{"formula": "α-quartz GeO2", "case": "H_i center, charge 0, spin 1/2, about C1 symmetry, nucleus: Ge with 3 O at 1.78 to 1.82 Å, with the most spin", "xc": "DD-PBE0 on HSE06 geometries", "remark": "this charge is never the stable one; the sign means little, as η is near 1", "e²qQ/h of ⁷³Ge [MHz]": 28.4}
{"formula": "beta-Si3N4", "sg": "P63/m", "case": "Ge on Si's site next to interstitial O, charge -1, spin 1/2, about C1 symmetry, nucleus: Ge with 4 N at 1.82 to 1.83 Å, part of the defect, 2.71 Å from the atom with the most spin", "xc": "r2SCAN on HSE06 geometries", "remark": "this charge is never the stable one", "e²qQ/h of ⁷³Ge [MHz]": 10.4, "spin density integrated over the atom's Voronoi cell [electrons]": -0.004}